Ti₂NbC₂N [No. 107], uniaxial strain ∥ [100]: -4.5% / LAK / DOS within ~0.2 eV of E_F: 0.297 states/eV per atom
HFeSe₂ [No. 58], (001) biaxial strain, ε = +2.4% / PW91 / DOS within ~0.2 eV of E_F: 0.548 states/eV per atom / DOS spin polarization near E_F: -30.41 % / largest on-site spin moment: 1.044 μ_B